{"formula": "SrB2PbO6", "sg": "R-3", "case": "+3% biaxial strain in the (0001) plane", "xc": "DFT-r2SCAN", "E_strained − E_unstrained [meV/atom]": 13.02, "mean in-plane stress σ_∥ (positive = tensile) [GPa]": 5.617}
{"formula": "Cu2ZnSiS4", "sg": "Pmn21", "case": "+1.5% uniaxial strain along [010]", "xc": "MACE-MPA-0 (machine-learned potential)", "E_strained − E_unstrained [meV/atom]": 1.067, "σ (uniaxial, tension positive) [GPa]": 1.235}
{"formula": "ruthenium platinum phosphide RuPtP", "sg": "F-43m", "case": "-0.5% biaxial strain in the (110) plane", "xc": "PET-OMAD-S (machine-learned potential)", "E_strained − E_unstrained [meV/atom]": 0.706, "mean in-plane stress σ_∥ (positive = tensile) [GPa]": -1.626}
{"formula": "ordered NiSi0.25Ge0.75", "sg": "Pm", "case": "+1.5% biaxial strain in the (010) plane", "xc": "DFT-PBEsol", "remark": "doubtful", "E_strained − E_unstrained [meV/atom]": 3.157}
{"formula": "3R-WS2", "sg": "R3m", "case": "+1.5% uniaxial strain along [1-100]", "xc": "rev-vdW-DF2", "E_strained − E_unstrained [meV/atom]": 2.598, "σ (uniaxial, tension positive) [GPa]": 3.272}
{"formula": "Ta2Nb2CN3", "sg": "Cm", "case": "-2% uniaxial strain along [100]", "xc": "SevenNet-l3i5 (machine-learned potential)", "E_strained − E_unstrained [meV/atom]": 5.359, "σ (uniaxial, tension positive) [GPa]": -7.759}
{"formula": "zirconium boride Zr2B3", "sg": "Cmcm", "case": "+1% uniaxial strain along [001]", "xc": "PET-OMAD-S (machine-learned potential)", "E_strained − E_unstrained [meV/atom]": 1.323, "σ (uniaxial, tension positive) [GPa]": 3.859}
{"formula": "intermetallic V2Cr2Al5", "sg": "Immm", "case": "+2% biaxial strain in the (001) plane, other dimensions held", "xc": "PET-OMat-S (machine-learned potential)", "E_strained − E_unstrained [meV/atom]": 8.142, "mean in-plane stress σ_∥ (positive = tensile) [GPa]": 4.014}
{"formula": "intermetallic IrRu7", "sg": "Fm-3m", "case": "+2.25% shear strain between [110] and [001]", "xc": "GFN1-xTB (tight binding)", "E_strained − E_unstrained [meV/atom]": 4.150, "σ_shear [GPa]": 4.287}
{"formula": "Cs2NaScCl6 double perovskite", "sg": "Fm-3m", "case": "+2% biaxial strain in the (001) plane", "xc": "DFT-PBEsol", "E_strained − E_unstrained [meV/atom]": 3.146, "mean in-plane stress σ_∥ (positive = tensile) [GPa]": 0.840}
{"formula": "thallium tin selenide Tl4SnSe8", "sg": "R3m", "case": "-2.25% uniaxial strain along [0001]", "xc": "PET-OMAD-S+D3(BJ) (machine-learned potential)", "E_strained − E_unstrained [meV/atom]": 2.101, "σ (uniaxial, tension positive) [GPa]": -1.075}
{"formula": "Mg4La4N4SO3", "sg": "Cm", "case": "+3% biaxial strain in the (001) plane", "xc": "PET-OMAD-S+D3(BJ) (machine-learned potential)", "E_strained − E_unstrained [meV/atom]": 9.260, "mean in-plane stress σ_∥ (positive = tensile) [GPa]": 2.285}
{"formula": "copper cadmium hafnium selenide Cu2CdHfSe4", "sg": "I-42m", "case": "+0.5% uniaxial strain along [001]", "xc": "DFT-r2SCAN", "E_strained − E_unstrained [meV/atom]": 0.057, "σ (uniaxial, tension positive) [GPa]": 0.175}
{"formula": "intermetallic TaAg8", "sg": "I4/mmm", "case": "+1.6% biaxial strain in the (001) plane", "xc": "GFN1-xTB (tight binding)", "E_strained − E_unstrained [meV/atom]": 1.444, "mean in-plane stress σ_∥ (positive = tensile) [GPa]": 0.764}
{"formula": "tungsten vanadium oxide WV3O8", "sg": "Cmmm", "case": "+2% biaxial strain in the (001) plane", "xc": "PET-OMat-S (machine-learned potential)", "E_strained − E_unstrained [meV/atom]": 7.360, "mean in-plane stress σ_∥ (positive = tensile) [GPa]": 5.401}
{"formula": "Ta3NbO10", "sg": "Cm", "case": "+1.6% biaxial strain in the (001) plane, other dimensions held", "xc": "DFT-PBEsol", "E_strained − E_unstrained [meV/atom]": 11.93, "mean in-plane stress σ_∥ (positive = tensile) [GPa]": 8.705}